Calculated properties

Formula & Case & Method & Remark & Result \\
\hline
bare Mo(110) slab & surface Mo atom (bonded to H and 10 Mo; level with the adsorbate-free surface's top heavy atom; one of 2 alike) beside reacted H2 (split into 2 × H (on Mo)), at a coverage of 0.89/nm² & PBEsol ΔSCF on r²SCAN+rVV10 geometries & other products may be lower & Mo 3d5/2 binding energy (referenced to the Fermi level, calibrated to one measured line) 227.69 eV; ΔBE(Mo 3d5/2) vs. the substrate peak -0.21 eV \\
gaseous TiH2⁻ & quartet, anion of: titanium dihydride & r²SCAN-D4//ωB97X-D3(BJ) & the doublet is spin-contaminated, so the true gap may differ much; a ground state's spin is unsure & ΔE$_{el}$(quartet → doublet) 0.14 eV \\
aqueous complex formation ([Pd(H$_2$O)$_4$]^2+ + C$_5$H$_7$O$_2$^- = [Pd(C$_5$H$_7$O$_2$)(H$_2$O)$_2$]^+ + 2 H$_2$O) & ligand, in any protonation state: acetylacetonate & r²SCAN-D4/SMD//B3LYP-D4 with no outer waters & the same calculation in ωB97M-V/SMD missed its lab check; the method's mean absolute error on like measurements is 8.8 log units; a structure keeps a stray imaginary mode & log K for binding at 25 °C 30.8 \\
α-Al$_2$O$_3$ (0001) (hydroxylated, bridging OH: 15.3 nm⁻²) & surface O atom (bonded to 2 Al, and to Si of the adsorbate; accepting an H bond from O; 0.1 Å above the adsorbate-free surface's top heavy atom) beside the adsorbed product of the step O-H* + SiH(NMe2)3 → O-SiH(NMe2)2* + HNMe2, at a coverage of 0.73/nm² & r²SCAN ΔSCF on r²SCAN+rVV10 geometries & its lab check passed, but had no case like this; the product may have lower forms & oxygen 1s ionisation energy referred to the adsorbate-free surface's vacuum level after calibration against a single measured line 535.11 eV; ΔBE(O 1s) vs. the substrate peak 0.87 eV; initial-state contribution to the substrate-referenced oxygen 1s binding-energy shift 0.66 eV; screening component of the substrate-referenced oxygen 1s binding-energy shift 0.21 eV \\
N on O's site in amorphous In-Ga oxide (In:Ga = 1:2) & at an O site originally bonded to Ga at 1.81 Å, Ga at 1.86 Å, In at 2.06 Å, Fermi level at the conduction band minimum, against ½N2 and ½O2 & HSE06 (relaxed in HSE06) & a learned potential made the glass; not checked against measurements, and a related check on crystals missed; one site in one model & formation energy in charge state +1 5.91 eV; formation energy in charge state 0 4.68 eV; formation energy in charge state -1 3.95 eV \\
3C-Ag & vacancy & RPBE & the same calculation in PBEsol missed its lab check & principal value of the isotropic elastic dipole tensor, P (positive = expansive) -2.4 eV \\
NH$_3$ on Si-H- and NH-terminated β-Si$_3$N$_4$(0001) (6.0 and 6.0 per nm², respectively) & intact molecule, surface coverage 0.67 nm^-2 & r²SCAN+rVV10 & - & d$_{min}$(N_ads···H_surf), nonbonded 2.51 Å; maximum adsorption-induced N–H bond length change 0.002 Å \\
clean Cu(100) surface after uptake of 7.9 Br atoms/nm² & reaction HBr(g) → Br(surface) + 1/2 H2(g), 1.01 nm² surface cell & RPBE//r²SCAN+rVV10 & r2SCAN+rVV10 missed its lab check & coverage-averaged reaction energy, 0 → this coverage -0.79 eV \\